Computed values

CdPb2SSe2 (space group Cmc21) / DFT (PBEsol) / calculated energy gap 0.64 eV
MoGe (space group Cmcm), on the lattice of MoSi / mBEEF / calculated energy gap 0.00 eV